Simulation summary

Q: What does HSE06 hybrid DFT give for Cu on Ti's site in rutile TiO2 (P42/mnm) (charge -1, spin 1, about D2h symmetry, nucleus: Ti with 6 O at 1.92 to 2.00 Å, 3.54 Å from the atom with the most spin, mean of 4 alike) (remark: hardly checked against measurements for such a metal)?
A: The ⁴⁷Ti principal hyperfine coupling constant (smallest in magnitude) is 0.05 MHz, the principal value of A(⁴⁷Ti) with the second-largest magnitude is -0.17 MHz, the ⁴⁷Ti hyperfine matrix eigenvalue with the largest absolute value is -0.78 MHz and the core correction A1c to the isotropic ⁴⁷Ti HFCC is 0.13 MHz.